formula & system & theory & remark & result \\
\hline
vertical heterostructure of one ZrS2 monolayer on one polar α-In2Se3-type Al2Se3 monolayer & 1×1 on 1×1 supercell, polar layer strained to match, polarization pointing away from ZrS2, which sits on the sixfold-coordinated side & optB86b-vdW & not checked against measurements & E_v(ZrS2) − E_v(polar layer) -0.178 eV; energy of the highest ZrS2 valence state with respect to the vacuum underneath the polar layer -4.689 eV; E_CBM(ZrS2) − E_CBM(polar layer) -0.555 eV; vacuum-aligned CBM of ZrS2 (vacuum reference below the polar layer) -3.582 eV \\
monolayer ZrS2 supported by a polar CuInP2Se6 monolayer & √3×√3 supercell stacked on 1×1 with a 30° rotation, lattice mismatch taken up by the polar layer, whose dipole points towards the ZrS2 on its side with Cu & optB86b-vdW & not checked against measurements; rough, as the gap is nearly or fully closed & E_v(ZrS2) − E_v(polar layer) -0.998 eV; energy of the highest ZrS2 valence state with respect to the vacuum underneath the polar layer -6.698 eV; E_CBM(ZrS2) − E_CBM(polar layer) -0.898 eV; vacuum-aligned CBM of ZrS2 (vacuum reference below the polar layer) -5.575 eV \\
monolayer HfS2 supported by a polar CuInP2Se6 monolayer & √3×√3/1×1 supercell, twist angle 30°, polar layer strained to match, its polarization pointing away from HfS2, which is on its Cu-free side & r²SCAN+rVV10 & not checked against measurements & E_v(HfS2) − E_v(polar layer) -0.881 eV; energy of the highest HfS2 valence state with respect to the vacuum underneath the polar layer -6.302 eV; E_CBM(HfS2) − E_CBM(polar layer) -0.787 eV; vacuum-aligned CBM of HfS2 (vacuum reference below the polar layer) -4.686 eV \\